Calculated properties

| compound | space group | case | functional | remark | defect formation energy [eV] |
|---|---|---|---|---|---|
| trigonal Zr6AuSn2 | #157 | Sn_{i}^0 center, 27-atom supercell, referenced to the pure elements | DFT-LDA | doubtful: it includes the strain energy of another functional's geometry | 0.90 |
| tetragonal SrAuF4 | #140 | V_{Sr}^0 center, 24-atom supercell, referenced to the pure elements | HSE06 hybrid DFT | doubtful: it includes the strain energy of another functional's geometry | 7.99 |
| tetragonal Zr2Co2Al | #127 | Al_{Zr}^0 center, 30-atom supercell, referenced to the pure elements | DFT (PBEsol) | - | 0.73 |
| monoclinic CdZn2S3 | #8 | V_{S}^0 center (site 6 of 6), 36-atom supercell, referenced to the pure elements | PET-OMat-S+D3(BJ) (machine-learned potential) | - | 2.16 |
| HfFe4Pt | F-43m | neutral Hf vacancy, 24-atom cell, from the pure elements | MS-B86bl | doubtful: it includes the strain energy of another functional's geometry | 4.49 |
| NiSe2 | - | V_{Se}^0 center in a sheet, 36-atom supercell, Se-rich conditions | DFT (PBEsol) | - | 0.88 |
| Ga8P5Sb3 | R3 | neutral Ga vacancy (next to 2 P and 2 Sb), 32-atom cell, from the pure elements | MACE-MPA-0 (machine-learned potential) | - | 1.46 |
| orthorhombic SrPb3Te4 | #65 | V_{Te}^0 center (next to 5 Pb and 1 Sr), 32-atom supercell, referenced to the pure elements | r2SCAN meta-GGA | - | 2.72 |
| orthorhombic Ba5Pd2Sn | #69 | V_{Pd}^0 center (site 2 of 2), 32-atom supercell, referenced to the pure elements | MS1 | doubtful: it includes the strain energy of another functional's geometry | 1.23 |
| Ge5Si2C | Cm | neutral Li interstitial, 32-atom cell, from the pure elements | MACE-MPA-0 (machine-learned potential) | - | -0.23 |
| cubic Ti3Ga | #223 | H_{i}^0 center, 32-atom supercell, Ga-rich conditions | r²SCAN+SOC | - | -0.51 |
| tetragonal TiCuSb | #139 | V_{Cu}^0 center, 30-atom supercell, referenced to the pure elements | BEEF-vdW | doubtful: it includes the strain energy of another functional's geometry | 0.35 |
| trigonal Y3IrAl3SnGe | #143 | V_{Al}^0 center, 27-atom supercell, referenced to the pure elements | r2SCAN meta-GGA | - | 1.94 |
| triclinic Sr3AuSn3 | #2 | Au_{Sn}^0 center (next to 2 Sn), 28-atom supercell, referenced to the pure elements | r2SCAN meta-GGA | - | 0.46 |
| tetragonal Na2AgCl3 | #139 | V_{Na}^0 center, 30-atom supercell, referenced to the pure elements | MACE-MPA-0 (machine-learned potential) | - | 3.24 |
| rhombohedral Mg3Ga | #166 | V_{Ga}^0 center (site 2 of 2), 32-atom supercell, Mg-rich conditions | DFT-LDA | doubtful: it includes the strain energy of another functional's geometry | 1.01 |
| orthorhombic Al5P3Sb2 | #44 | Sb_{i}^0 center, 50-atom supercell, referenced to the pure elements | r2SCAN meta-GGA | - | 4.21 |
| tetragonal Cs2MgCdP2 | #115 | F_{i}^0 center, 24-atom supercell, referenced to the pure elements | SevenNet-l3i5 (machine-learned potential) | - | -3.73 |
| tetragonal ScTiPd6 | #123 | Pd_{Ti}^0 center, 32-atom supercell, referenced to the pure elements | DFT (PBEsol) | doubtful | 3.13 |
| tetragonal Sr4Mg3Al | #123 | Mg_{Sr}^0 center (8-fold site), 32-atom supercell, referenced to the pure elements | r²SCAN+SOC | doubtful: it includes the strain energy of another functional's geometry | 0.42 |
| orthorhombic Co7Ni5 | #25 | V_{Co}^0 center (site 5 of 5), 36-atom supercell, Co-rich conditions | AM05 | doubtful: it includes the strain energy of another functional's geometry | 2.49 |
| orthorhombic W3MoGeSi7 | #44 | V_{W}^0 center (next to 2 Ge and 8 Si), 36-atom supercell, referenced to the pure elements | SCAN+rVV10 | doubtful: it includes the strain energy of another functional's geometry | 3.00 |
| In3Al4As5Sb2 | Cm | neutral Sb-on-As antisite (site 4 of 5), 42-atom cell, from the pure elements | HSE06 hybrid DFT | doubtful: it includes the strain energy of another functional's geometry | 0.56 |
| tetragonal AgIn3Sb2Te2 | #115 | V_{Sb}^0 center, 32-atom supercell, referenced to the pure elements | DFT-LDA | doubtful: it includes the strain energy of another functional's geometry | 2.82 |